Task: estimate the r²SCAN result for an In atom (bonded to 4 O; to 5 O without the defect; 2.44 Å from the defect) at an O vacancy holding one H (charge +1; as H on metal; the missing O was bonded to 1 In, 2 Ga and 1 Zn; nearest metals Ga at 2.0 Å, Ga at 2.0 Å, Zn at 2.1 Å, In at 2.4 Å and Zn at 3.7 Å) in underdense amorphous InGaZnO₄ of density 5.24 g/cm³ (remark: such values missed their lab check, which had only other elements; a learned potential made the glass; the structure isn't a minimum in HSE06).
Answer: C_Q (e²qQ/h) of ¹¹⁵In -265 MHz and quadrupolar asymmetry parameter ηQ 0.86